* N occupying the oxygen site in amorphous 4:2:3 In-Ga-Zn oxide, O site originally coordinated by Ga (1.80 Å), Zn (1.89 Å) and In (2.14 Å): HSE06 (remark: a learned potential made the glass; not checked against measurements, and a related check on crystals missed; the RPA puts such levels lower in energy; one site in one model) (+1/-1) transition level below the conduction band 0.90 eV
* oxygen vacancy in amorphous Ga–Zn–O (Ga:Zn = 2:1), N = 168 atoms, sample 1: r²SCAN (remark: a learned potential made the glass; not checked against measurements; the RPA puts such levels lower in energy) E_CBM − ε(+2/0), each charge state in its own ground-state site -0.04 eV
* Cl on O's site in amorphous In-Ga-Zn oxide (In:Ga:Zn = 1:1:4), at an O site originally bonded to Ga at 1.82 Å, Zn at 1.90 Å, Zn at 1.94 Å: HSE06 (relaxed in HSE06) (remark: a learned potential made the glass; not checked against measurements; one site in one model) (+1/-1) transition level below the conduction band -0.32 eV
* interstitial oxygen in amorphous indium zinc oxide (In:Zn = 2:1), at a site where it rests at charge 0 as a peroxide ion, with O bonded to Zn at 2.02 Å, In at 2.31 Å, and O bonded to In at 2.12 Å, Zn at 2.15 Å, Zn at 2.16 Å: DD-PBE0 (remark: a learned potential made the glass; not checked against measurements, and a related check on crystals missed; a single hole may be bound too weakly; one site in one model; a lower form of another sort isn't counted) (0/-1) acceptor level below the conduction band 0.24 eV, (-1/-2) double acceptor level below the conduction band 1.31 eV, acceptor ionization energy (0/-1) 2.24 eV, (-1/-2) double acceptor level above the valence band 1.18 eV
* substitutional chlorine impurity (Cl_O) in amorphous InGaZnO4, O site with Ga–O = 1.83 Å and Zn–O = 1.93, 1.96 Å before defect formation: HSE06 (relaxed in HSE06) (remark: a learned potential made the glass; not checked against measurements; one site in one model; includes a lasting rearrangement of the glass) (+1/-1) transition level below the conduction band -1.09 eV
* F occupying the oxygen site in amorphous 3:2:1 In-Ga-Zn oxide, 3-fold O site, pre-defect distances 1.86/1.95 Å to Ga and 2.15 Å to In: r²SCAN (remark: a learned potential made the glass; not checked against measurements; one site in one model; includes a lasting rearrangement of the glass) (+1/-1) transition level below the conduction band -1.09 eV
* interstitial O in amorphous In-Ga-Zn oxide (In:Ga:Zn = 4:1:1), at a site where it rests at charge 0 as a peroxide ion, with O bonded to Zn at 2.08 Å, In at 2.16 Å, and O bonded to In at 2.18 Å, In at 2.31 Å, Zn at 2.36 Å: DD-PBE0 (remark: a learned potential made the glass; not checked against measurements, and a related check on crystals missed; a single hole may be bound too weakly; one site in one model) (0/-1) acceptor level below the conduction band 0.38 eV, (-1/-2) double acceptor level below the conduction band 1.24 eV, acceptor ionization energy (0/-1) 2.58 eV, (-1/-2) double acceptor level above the valence band 1.73 eV
* N on O's site in amorphous In-Ga-Zn oxide (In:Ga:Zn = 10:1:1), at an O site originally bonded to Zn at 1.97 Å, In at 2.13 Å, Ga at 2.15 Å, In at 2.21 Å: HSE06 (remark: a learned potential made the glass; not checked against measurements, and a related check on crystals missed; the RPA puts such levels lower in energy; one site in one model) (+1/-1) transition level below the conduction band 0.26 eV